Calculated properties

With r²SCAN+SOC, we obtain for NaAu3ZrTe4 [P-42m] (-3.6% biaxial strain in the (100) plane, other dimensions held) a calculated energy gap of 0.96 eV.
Calculations on Al2NiPt4Ge3 [No. 38] with HSE06 hybrid DFT yield a calculated energy gap of 0.00 eV.
With HSE06 hybrid DFT, we obtain for Cu4Ti3Co [No. 99] a calculated energy gap of 0.00 eV.
With HSE06 hybrid DFT, we obtain for Fe2Mn7O6 [No. 12] (lattice parameters set to Mn7Ga2O6 values) a calculated energy gap of 0.00 eV.
Calculations on Ca2IrO4 [I4/mmm] (on the lattice of Sr2IrO4) with r2SCAN meta-GGA yield a calculated energy gap of 0.00 eV.
With r2SCAN meta-GGA, we obtain for MoTaN [No. 129] (-2% [001] uniaxial strain) a calculated energy gap of 0.00 eV.
With r2SCAN meta-GGA, we obtain for Ni3PdRh3Fe7 [No. 99] (remark: doubtful: it relaxed to a cell whose proportions differ from the given one's by over 8%) a calculated energy gap of 0.00 eV.
With DFT (PBEsol), we obtain for SnSb2O6 [No. 15] ((001)-plane biaxial strain: -0.8%) a calculated energy gap of 0.00 eV.
With r2SCAN meta-GGA, we obtain for Be4MgSSe4 [No. 160] ((10-10)-plane biaxial strain: +2%) a calculated energy gap of 2.44 eV.
With optB86b-vdW, we obtain for Os2Au5Si [Pbam] a calculated energy gap of 0.00 eV.
Calculations on NiCoFe3Mn [No. 6] (lattice parameters set to MnFe3PdNi values) with DFT (PBEsol) yield a calculated energy gap of 0.00 eV.
Calculations on SnAu2Sb [No. 123] (uniaxial [110] strain of +1.6%, laterally clamped) with HSE06 hybrid DFT yield a calculated energy gap of 0.00 eV.